First-principles data

| crystal | case | method | remark | ΔBE(O 1s) relative to the O mean in the defect-free film [eV] |
|---|---|---|---|---|
| InGaZnO₄ with an amorphous structure | O atom (neighbours Ga at 1.92 Å (which has 4 O), Ga at 2.12 Å (5 O), In at 2.16 Å (5 O), In at 2.22 Å (5 O); 3.6 Å from the defect) at interstitial H (charge -1; as H on metal; nearest metals Zn at 1.7 Å, In at 1.9 Å, Zn at 2.6 Å, Zn at 3.4 Å and Ga at 3.4 Å) | LAK ΔSCF on r²SCAN geometries | not checked against measurements; a learned potential made the glass; usually not the lowest form at this charge; without the cell's charged background, about 0.2 eV higher per unit of positive charge | 0.75 |